Mo₃O₈Pb₂ in R3m | DFT (r2SCAN) | mean atomic volume 14.8 Å³/atom
AlNiO₇Y₃ in P6₃ | r²SCAN+U | mean atomic volume 12.0 Å³/atom